Simulation summary

According to HSE06//r2SCAN+rVV10, the reaction H(surface) + HBr(g) → Br(surface) + H2(g) on mixed H/Br-terminated Ge(110), made from the one-H-per-top-Ge-atom surface by replacing 8.8 H per nm² with Br (surface area of 1.36 nm² per cell) (remark: r2SCAN+rVV10 missed its lab check on metals; a rebuilt layer, which a real surface needn't reach) has a ΔEr averaged over coverage from 0 to this value of -0.36 eV and an average reaction energy from 6.6 per nm² to this coverage of -0.08 eV.
At the rev-vdW-DF2 level, chlorine loss from adsorbed SiH₂Cl₂ (SiH₂Cl₂* → SiH₂Cl* + Cl*) on the Si-terminated C54-TiSi₂(111) slab carrying 10.3 preadsorbed CH₃/nm² (in-plane cell area 1.36 nm²) (remark: the layer has a lower arrangement that the search missed; the surface itself rearranges; the layer rearranges into a lower form than its reference; may include a further rebuilding of the surface; the barrier may be too low, as DFT didn't follow the whole path) shows a breaking Cl-Si bond distance at the TS of 2.75 Å, an imaginary frequency of the transition state (magnitude, rigid slab) of 140 cm-1 and a total net Bader charge of the adsorbed species in the TS geometry of -0.69 e.
According to DD-r2SCAN, Ge on Si's site next to Pt on Si's site in diamond cubic Si (Fd-3m) (net spin 1 μB at charge +1 and 0 μB at charge 0) (remark: the spin is unsure; the pair isn't bound at some charges; other motions may carry the capture; the carrier changes its orbital on the way; such barriers missed their lab check, and real ones can be far lower) has a Marcus barrier for electron capture in charge state +1 of 0.54 eV.
According to r2SCAN, sphalerite-structure ZnO:(Li,In) with 25 at.% Li and 25 at.% In relative to all cations (zero external stress, random alloy modelled by one Zn₂₄Li₁₂In₁₂O₄₈ SQS) (remark: not checked against measurements) has a relative energy with respect to the wurtzite phase of 39.0 meV per formula unit.
At the r2SCAN level, a regular Si-Si bond near the Si₄O₅N₂/Si(001) interface with 2 H atoms added (depth in a-Si₄O₅N₂ = 0.1 Å, relative to interface 2) (remark: one site in one model; a lower state of another sort isn't counted; not checked against measurements) shows a binding energy (positive if bound) relative to 2 separate atoms of interstitial H 5.5 Å into the Si (Fermi level at the VBM of Si) of 1.29 eV, a binding energy (positive if bound) relative to 2 separate atoms of interstitial H 5.5 Å into the Si (Fermi level at mid-gap of Si) of 2.05 eV and a binding energy (positive if bound) relative to 2 separate atoms of interstitial H 5.5 Å into the Si (Fermi level at the CBM of Si) of 2.19 eV.
At the HSE06 level, a vacancy on the Ga site near the interface of Al₂O₃ and In₀.₅Ga₀.₅As (110) (5.0 Å from interface 1 toward the In₀.₅Ga₀.₅As bulk, top (110) In₀.₅Ga₀.₅As/Al₂O₃ boundary, bonds to 4 As) (remark: one site in one model; this method missed its lab check) shows a Fermi contact coupling of 75As at the atom carrying the most spin, charge state -2 of 223.0 MHz.
According to DD-r2SCAN, Au on Zr's site in monoclinic ZrO2 (P21/c) (net spin 1 μB at charge -2 and 0 μB at charge -3, in a metastable form at charge -3) (remark: the host also self-traps holes; such values missed their lab check) has a full width at half maximum of the emission band at 0 K for hole capture at charge -3 of 0.51 eV.
According to binary-encounter-Bethe (BEB) theory on Hartree-Fock orbitals with an ωB97M-V threshold, gaseous CN (name: cyano radical) (remark: not checked against measurements) has an electron-impact ionisation rate coefficient for Maxwellian electrons at kT = 2 eV of 1.7e-17 m³/s.
At the HSE06 on r2SCAN+rVV10 geometries level, a 6-layer stack of WS2 in AbA CaC BcB CaC AbA BcB stacking (sites lettered from the bottom, anions in capitals) (remark: not checked against measurements) shows a fraction of the CBM probability density in layer 5 from the bottom of 0.00 % and a fraction of the CBM probability density in layer 6 from the bottom of 0.00 %.
At the r2SCAN on HSE06 geometries level, a substitutional Ni impurity at the B site (Ni_B) in cubic BN (boron nitride) (F-43m) (charge 0, spin 3/2, about Td symmetry, nucleus: B with 4 N at 1.53 to 1.58 Å, 2.6 Å from the atom with the most spin, mean of 12 alike) (remark: the sign means little, as η is near 1) shows a CQ(¹¹B) of 0.23 MHz.
At the PBE0-D3(BJ) on r2SCAN+rVV10 geometries level, the reaction Ge-Se + CH3OH → Ge-OCH3 + H-Se of one molecule with one Ge-Se bond in amorphous GeSe (at one 2.4 Å bond picked as typical, with the attacked Ge bonded to 2 Se and 2 Ge, and the leaving Se to 2 Ge at an angle of 96° to the bond) (remark: not checked against measurements; a learned potential made the glass) shows a ΔE(free molecule + empty glass → pre-reaction complex) of -0.68 eV.
According to HSE06, Ge on Si's site near the interface of SiO2 on Si0.75Ge0.25(001) strained to Si (1.8 Å into the amorphous SiO2 from interface 2, at a site bonded to 4 O) (remark: one site in one model) has a total spin magnetisation in charge state 0 of 0.00 Bohr magnetons, a shortest bond distance from the Ge atom, to a neighbouring O, charge state 0 of 1.762 Å and an IAO partial charge on Ge (charge state 0) of 1.20 e.
At the DD-r2SCAN level, a B–C defect pair (B_Si–C_Si) in beta-silicon nitride (spin magnetic moments of 0 and 1 μB in charge states -1 and -2, respectively) (remark: the pair isn't bound at some charges) shows a (-1/-2) thermodynamic transition level above the valence band edge of 4.75 eV and a (-1/-2) thermodynamic transition level below the conduction band edge of 2.20 eV.
At the rev-vdW-DF2 level, the conversion of adsorbed N₂H₄ to adsorbed NH₂NH plus adsorbed hydrogen on Rh(211) covered beforehand by 1.7 hfac per nm² (1.78 nm² cell, hfac: hexafluoroacetylacetonate) (remark: not checked against measurements; the layer rearranges into a higher form than its reference, and a lower one may exist; the layer has a lower arrangement that the search missed; the search may have missed a lower arrangement of the layer) shows a reaction energy with each species adsorbed separately of 0.14 eV.
At the r2SCAN level, W-for-Cu substitution at the (112)[1-10] symmetric tilt grain boundary in the θ phase CuAl₂ (one solute per 0.83 nm² of boundary area) (remark: not checked against measurements) shows a segregation energy at the most stable site, relative to a substitutional site in bulk CuAl₂ (negative = favorable segregation) of -1.02 eV.
According to r2SCAN on HSE06 geometries, a Si–Si defect pair (Si_Hf–Si_Hf) in ordered Hf₀.₅Zr₀.₅O₂ (Pc) (polar orthorhombic phase, Hf and Zr in alternate (001) planes, charge +1, spin 1/2, about C1 symmetry, nucleus: Si with 5 O at 1.68 to 1.81 Å, part of the defect, 1.81 Å from the atom with the most spin) (remark: a lower, rearranged state exists) has a local spin population from Voronoi analysis of -0.014 electrons.